SiMe3(NHSiMe3) adsorbed on bare bixbyite Y2O3(111), coverage 0.52 per nm², intact by r2SCAN+rVV10 → distortion energy of the surface on adsorption 0.07 eV, molecular deformation energy on adsorption 0.18 eV, interaction energy of the strained adsorbate and surface in the distortion/interaction analysis -1.83 eV, non-local dispersion part of the adsorption energy -0.66 eV
NH₂/NH-terminated amorphous Si₃N₄ after structural rearrangement, one impact of a neutral 5 eV Cl atom, incident along the normal, on a line that passes 1.12 Å from N 4.2 Å below the top and 0.41 Å from Si 5.2 Å below the top, slab at 0 K, depths below the host's highest atom, negative above it by r2SCAN molecular dynamics (remark: one trajectory, not a mean; a learned potential made the glass) → net potential-energy increase ΔEp after 1.3 fs -0.55 eV, net potential-energy increase ΔEp after 13.3 fs -0.69 eV, net potential-energy increase ΔEp after 25.3 fs -0.63 eV, net potential-energy increase ΔEp after 37.3 fs -0.62 eV, net potential-energy increase ΔEp after 49.3 fs -0.71 eV, net potential-energy increase ΔEp after 61.3 fs -0.24 eV
hydroxylated monoclinic ZrO2(-111), with 4.5 bridging OH per nm², N atom (in C9H17N2O3Zr; bonded to 2 C and Zr, and to Zr of the surface; one of 2 alike) of the adsorbed product of the step O-Zr(C5H5)(NMe2)2* + O3 → O-Zr(NMe2)2(C5H5O3)* (earlier: ZrCp(NMe2)3 binds at O-H and loses NMe2 as HNMe2), coverage 0.75 per nm² by PBEsol ΔSCF on r2SCAN+rVV10 geometries (remark: not checked against measurements; the product may have lower forms) → N 1s CLS relative to gas-phase ZrCp(NMe2)3 reference (N bonded to 2 C and Zr, mean over 3 atoms) -0.25 eV
ferroelectric LiTaO₃ [R3c], cadmium-on-tantalum substitution (Cd_Ta) by DD-RSH-CAM (remark: this charge state isn't settled) → distance between Cd and its nearest neighbor O in the +3 charge state 2.11 Å, Cd off-site displacement, q = +3 0.10 Å, distance between Cd and its nearest neighbor O in the +2 charge state 2.11 Å, Cd off-site displacement, q = +2 0.08 Å, distance between Cd and its nearest neighbor O in the 0 charge state 2.20 Å, Cd off-site displacement, q = 0 0.12 Å
m-HfO₂, sulfur-on-oxygen substitution complexed with a fluorine interstitial (S_O–Fᵢ), charge 0, spin 1/2, on the O site with 3 Hf at a mean 2.08 Å, about C1 symmetry, nucleus: Hf with 7 O at 2.04 to 2.24 Å, 4.08 Å from the atom with the most spin by PBEsol on HSE06 geometries (remark: this charge is never the stable one; the isotropic part lacks core polarization) → A_iso(¹⁷⁷Hf) 12.9 MHz, ¹⁷⁷Hf dipolar HFC A_dip (A∥ = A_iso + 2A_dip) 2.22 MHz
ZrSi₂ [Cmcm], Sᵢ diffusion, at rest S takes a site of Si and pushes that atom out, in the fastest direction, along [100], under 1 bar each of H2S and H2, as if the solution stayed dilute and no compound formed by r2SCAN + harmonic transition-state theory (remark: not checked against measurements; one saddle of the network is mostly a move of host atoms, with an assumed prefactor) → log10 permeability in atoms/(m·s) at 100 °C -40.2, log10 permeability in atoms/(m·s) at 400 °C -13.5, log10 permeability in atoms/(m·s) at 800 °C -1.0
amorphous In-Ga oxide (In:Ga = 1:5), Ga atom (with a share of the trapped electrons; neighbours O at 1.89, 1.90 and 2.03 Å; nearest metal In at 2.62 Å; 2.48 Å from the defect) at interstitial H (charge -1; as a hydroxyl; nearest metals Ga at 2.5 Å, Ga at 2.5 Å, Ga at 2.6 Å, Ga at 2.6 Å and Ga at 3.0 Å) by LAK on r2SCAN geometries (remark: such values missed their lab check; a learned potential made the glass; metals trap two of the electrons, and in HSE06 such forms are almost never as stable as charge +1) → C_Q(⁷¹Ga) 26.2 MHz, asymmetry parameter η of the electric field gradient tensor 0.89
Ge(111) with a single hydrogen atom chemisorbed on each first-layer germanium atom, etch step (*Ge)3GeH + N2O(g) → (*Ge)2GeH-O-*Ge + N2(g) (N2O inserting O into the Ge-Ge back bond), 1.25 nm² cell by HSE06-D3(BJ)//r2SCAN+rVV10 (remark: its k-points omit Γ, so the gap may be too wide) → calculated thin-slab energy gap before the reaction step, taking surface states into account 1.82 eV, E_HOMO − E_vac of the slab before reaction -4.86 eV, slab LUMO energy vs. vacuum before the reaction step -3.04 eV, calculated band gap of the thin slab at the transition state, including surface states 0.86 eV, calculated HOMO–LUMO gap of the thin slab after the step (including surface states, any gaseous product removed) 1.92 eV, top of the slab's occupied states relative to vacuum at the end of the step, with any evolved gas removed -5.06 eV
gaseous MoO(OMe), name: methoxooxomolybdenum by G0W0@ωB97X-D3(BJ)//ωB97X-D3(BJ) (remark: not checked against measurements) → BE of occupied level 7 (levels counted from the highest, degeneracies grouped) 12.7 eV, BE of occupied level 8 (levels counted from the highest, degeneracies grouped) 12.9 eV, BE of occupied level 9 (levels counted from the highest, degeneracies grouped) 13.0 eV, BE of occupied level 10 (levels counted from the highest, degeneracies grouped) 15.9 eV, BE of occupied level 11 (levels counted from the highest, degeneracies grouped) 16.3 eV, BE of occupied level 12 (levels counted from the highest, degeneracies grouped) 22.5 eV
the intermediate in the aqueous cleavage of the Si-F bond of Si(OH)3-F by acid hydrolysis with H3O⁺, 4 further explicit waters, etchant at 1 mol/L, associative path; at this point: adduct by ωB97M-V/SMD//B3LYP-D4 → Wiberg bond index of the Si–F bond to the leaving group 0.52, intrinsic atomic orbital (IAO) charge on the Si center 1.94 e, IAO charge on the leaving F -0.64 e
HfSiO4 [I41/amd], N on O's site next to Ti on Hf's site, charge +1, atom: N with 1 O at 1.51 Å, 1 Si at 1.77 Å, 1 Ti at 2.16 Å and 1 Hf at 2.30 Å, part of the defect by r2SCAN ΔSCF (remark: such values missed their lab check) → N 1s core-level binding energy shift relative to substitutional N on the O site in charge state -1 4.55 eV, initial-state component of the N 1s XPS chemical shift, referenced to nitrogen substituting for oxygen in the -1 charge state 4.55 eV, final-state contribution to the N 1s core-level shift relative to N on the O site in charge state -1 0.00 eV
[Ru(C₃H₄N₂)₂(OH)(H₂O)₃]²⁺(aq), octahedral, doublet, ligand bound by 2 ring N, protonated at ring N ×2; ligand, in any protonation state: imidazole by ωB97M-V/SMD//B3LYP-D4 with 12 explicit outer waters → total intrinsic atomic orbital (IAO) charge on the outer waters 0.43 e